| compound | space group | case | theory | calculated bandgap energy [eV] | lab value |
|---|---|---|---|---|---|
| cubic perovskite CaSnO3 | Pm-3m | at 10 GPa | GW (G0W0 from PBE) | 4.24 | CaSnO3 (perovskite, Pnma) at ambient pressure: optical gap = 4.44 eV |
| cubic F₃MgRb | - | - | HSE06@PBE | 9.18 | - |
| O₄SnZr | P3̄m1 | (0001) biaxial strain, ε = +1.5% | GW (G0W0 from PBE) | 3.23 | - |
| ilmenite-type BiNaO₃ | - | - | LDA | 1.05 | band gap = 2.6 eV |